Calculated properties

According to r2SCAN+rVV10, Cs adatom on a free-standing GaSe monolayer containing a single top-layer Se vacancy (where it lands from above) has a Bader charge on the Cs atom of 0.87 e, a μ_Cs (Hirshfeld) of 0.02 μB, a N↑ − N↓ of 1 μB, a closest Cs–Se distance of 3.82 Å and a closest Cs–Ga distance of 3.83 Å.